First-principles data

crystal, symmetry, system, method, remark, ΔE_sub [eV]
Sc-Ti-Al compound ScTiAl6, No. 123, "Cd_Al (next to 8 Al, 2 Sc and 2 Ti), 1 in 24", PET-OMAD-S (machine-learned potential), -, 0.4
indium gallium aluminum antimonide (InGa4Al3Sb8), No. 8, "As_Sb (site 2 of 8), 1 in 24", r²SCAN+SOC, doubtful: it includes the strain energy of another functional's geometry, -0.5
L12 Ni3Pt, No. 221, "Rh_Pt, 1 in 8", r2SCAN, doubtful: it includes the strain energy of another functional's geometry, 0.4
CsCl-type FeSi, -, "Cu_Si, 1 in 16", SevenNet-l3i5 (machine-learned potential), -, 0.6
Sc4AsSb3, Cmmm, "Bi substituting for As, 1 in 4", r²SCAN+SOC, doubtful: it includes the strain energy of another functional's geometry, 1.4
spinel Ga2ZnO4, -, "Re_Zn, 1 in 4", AM05, doubtful: it includes the strain energy of another functional's geometry, 7.2
Ti-Ni compound Ti3Ni4, No. 148, "Si_Ti, 1 in 12", PET-OMat-S (machine-learned potential), -, -0.4
lead hafnium tin oxide (Pb3Hf2SnO9), No. 156, "N_O (site 2 of 3), 1 in 18", r2SCAN, -, 5.3
Fe3Co4NiB4, Amm2, "Al substituting for Co (next to 4 B, 2 Co and 9 Fe), 1 in 12", HSE06, doubtful: the cell isn't fully relaxed, 0.4
Y2S2Se, No. 71, "P_S, 1 in 14", HSE06, doubtful: it includes the strain energy of another functional's geometry, 3.4
SnPb4Se2Te3, No. 12, "Bi_Te (site 2 of 2), 1 in 9", r2SCAN, "doubtful: the cells may differ in a second way, such as a distortion that only some of them made, so their differences needn't come from the stated change", 1.6
γ-MoC, -, "Zr_Mo, 1 in 18", r2SCAN, -, 0.7
molybdenum nickel silicide (MoNi2Si2), No. 127, "Sb_Si, 1 in 12", HSE06, -, 2.5
MgCa2AsSb, No. 36, "Na_Ca (9-fold site), 1 in 12", LDA, doubtful: it includes the strain energy of another functional's geometry, 1.9
FeSi2, P4/mmm, "Os substituting for Fe, 1 in 8", TM, -, 0.9
Mg3Ga, Pmmn, "Al substituting for Ga, 1 in 8", LDA, doubtful: it includes the strain energy of another functional's geometry, 0.4
yttrium scandium selenide (YScSe2), No. 123, "P_Se (next to 2 Sc and 4 Y), 1 in 16", SOGGA, -, -0.2
Fe2CoPd9, P4/mmm, "Ni substituting for Co, 1 in 4", PET-OMat-S (machine-learned potential), -, -0.1
In2Ge2O7, No. 227, "Y_In, 1 in 8", PBEsol, -, -5.5
titanite-type CaGe2O5, No. 15, "Sn_Ca, 1 in 4", vdW-DF2, doubtful: it includes the strain energy of another functional's geometry, 5.2
B2 RuV, -, "Al_V, 1 in 16", SevenNet-0 (machine-learned potential), -, -1.5
magnesium platinum gallium oxide (Mg2PtGaO6), No. 146, "Ge_Ga, 1 in 4", r2SCAN, -, -0.5
stannite-type SnCdCu2Se4, -, "Fe_Sn, 1 in 4", r²SCAN+rVV10, -, 0.5
Al2Ga2N3As, No. 1, "S_As (next to 1 Al and 3 Ga), 1 in 4", PBEsol, -, -1.0
Ca-Cu compound Ca3Cu4, No. 148, "Fe_Cu (site 1 of 3), 1 in 16", MACE-MPA-0 (machine-learned potential), -, 1.5
tantalum silicide (Ta2Si), No. 140, "vanadium atom occupying a Si lattice site, 1 in 8", LDA, doubtful: it includes the strain energy of another functional's geometry, 2.4
calcium nickel copper boride (CaNi3CuB), No. 191, "Co_Cu, 1 in 6", HSE06, doubtful: it includes the strain energy of another functional's geometry, 0.4
cubic ZrC, -, "Li_Zr, 1 in 16", PBEsol, -, 6.1
Mg-Y-Rh compound MgYRh, No. 157, "Hf_Y, 1 in 9", HSE06, doubtful: it includes the strain energy of another functional's geometry, 0.6
clinopyroxene MgGeO3, No. 15, "B_Ge, 1 in 8", MACE-MPA-0 (machine-learned potential), -, -0.1
tantalum silicide (TaSi2), No. 153, "Ag_Ta, 1 in 9", vdW-DF3-opt2, doubtful: it includes the strain energy of another functional's geometry, 3.7
tantalum germanide (TaGe2), No. 153, "Co_Ge, 1 in 18", HSE06, -, 0.2